Simulation summary

Formula  Symmetry  Case  Method  Result  experimental value
Pt3Se2Te4  Cm  -  PBE  length of lattice vector a 12.72 Å; b-axis length 3.996 Å; c-axis length 8.786 Å; mass density 9.362 g/cc; ⟨d_NN⟩ 2.641 Å; β angle of the conventional unit cell 95.24 degrees  -
ordered PbHf0.5Zr0.5O3  P4mm  -  PBEsol  length of lattice vector a 4.109 Å; c-axis length 4.210 Å; mass density 9.113 g/cc; ⟨d_NN⟩ 2.130 Å; average distance between Hf and its 6 nearest neighbours 2.077 Å; average distance between Zr and its 6 nearest neighbours 2.092 Å  -
monoclinic Li2MnO3  -  substitutional phosphorus on the oxygen site (P_O) (site 2 of 2), site fraction 1/18  r2SCAN  length of lattice vector a 5.010 Å; b-axis length 8.613 Å; c-axis length 5.120 Å; average bond length at the dopant site (6 nearest neighbors) 2.291 Å; atomic volume change ΔΩ/Ω_0 5.548 %  -
Nb4As3P  C2  -  r2SCAN  length of lattice vector a 4.849 Å; b-axis length 11.69 Å; c-axis length 4.849 Å  -
Ga4Al3P7  R3m  substitutional silicon on the gallium site (Si_Ga) (site 1 of 4), x_Si = 8.33%  PBE  length of lattice vector a 3.890 Å; c-axis length 66.55 Å; average bond length at the dopant site (4 nearest neighbors) 2.297 Å; atomic volume change ΔΩ/Ω_0 -0.491 %  -
RuCu2Al3  Pmma  substitutional lead on the aluminum site (Pb_Al) (next to 6 Al, 4 Cu and 4 Ru), site fraction 1/12  PBEsol  length of lattice vector a 5.862 Å; b-axis length 3.053 Å; c-axis length 8.997 Å; average bond length at the dopant site (14 nearest neighbors) 2.844 Å; atomic volume change ΔΩ/Ω_0 3.622 %  -
V3Si (trivanadium silicide)  P42/mmc  substitutional tantalum on the vanadium site (Ta_V) (next to 4 Si and 10 V), biaxial ε_∥ = +1.5% on (001), 4.17% Ta  PBEsol  length of lattice vector a 4.721 Å; c-axis length 4.615 Å; average bond length at the dopant site (14 nearest neighbors) 2.753 Å; atomic volume change ΔΩ/Ω_0 0.844 %  -
ordered Hf0.2Ti0.8N  R-3m  -  r2SCAN  length of lattice vector a 3.043 Å; c-axis length 37.13 Å  -
GeSi2C3  P3m1  -  PBE  length of lattice vector a 3.150 Å; c-axis length 7.720 Å  -
rock-salt tin selenide  -  -  PBEsol  length of lattice vector a 5.941 Å; mass density 6.263 g/cc; ⟨d_NN⟩ 2.970 Å; average distance between Sn and its 6 nearest neighbours 2.970 Å  a = 6.02 Å (cF8); SnSe (orthorhombic, Pnma): density = 6.18 g/cm³
CsReO4  Fddd  Mo substituting for Re, 1 in 4  PBEsol  length of lattice vector a 8.269 Å; b-axis length 8.452 Å; c-axis length 14.66 Å; average bond length at the dopant site (4 nearest neighbors) 1.773 Å; atomic volume change ΔΩ/Ω_0 0.186 %  -
Hf2InC MAX phase  P63/mmc  -  r2SCAN  length of lattice vector a 3.310 Å; c-axis length 14.78 Å  a = 3.3, c = 14.73 Å (MAX phase)